DFT (PBEsol) gives Hf substituting for Nb in NbMo in Pm-3m (6.25% Hf) an average DOS within approximately ±0.4 eV of the Fermi level of 0.722 states/eV per atom.

r2SCAN meta-GGA gives a neutral Ta vacancy in Ba3Ta2O7 in I4/mmm (24-atom cell) a mean radial shift ⟨Δr⟩ of the defect's first neighbours (negative if inward) of 0.180 angstrom and a maximum change in position of a host atom of 0.369 angstrom.

r2SCAN meta-GGA predicts that the (110) face of Y2PtIn in #123 (12.5 Å thick film) has a surface formation energy of 0.99 J m⁻².

HSE06 hybrid DFT predicts that the point defect H_O (next to 1 Mo) in copper molybdate-III (1 out of 16) (remark: not the ground state) has a computed largest spacing between adjacent energy levels near the Fermi level of 1.892 eV, a computed energy separation between the highest filled and lowest empty states of 0.000 eV, a cell spin magnetic moment of 3 μ_B and a max. atomic spin moment ms of 0.707 μ_B.

DFT-LDA gives the point defect Ga_Si in TiSi2C3 in #44 (1 out of 10) (remark: doubtful: it includes the strain energy of another functional's geometry) a substitutional energy of 2.40 eV.

r²SCAN+SOC predicts that the (11-20) face of AuPd2InSn2 in #164 (4.6 Å thick film) (remark: doubtful: it includes the strain energy of another functional's geometry) has a surface formation energy of 0.70 J m⁻².

HSE12 predicts that the (110) face of Ba2PoMnO6 in #225 (5.8 Å thick film) (remark: not the ground state) has a VBM depth below vacuum of 6.32 eV.

vdW-DF-C09 predicts that the point defect I_i[0] in AgTlI2 in #140 (32 atoms per supercell) (remark: doubtful) has a computed largest spacing between adjacent energy levels near the Fermi level of 0.498 eV.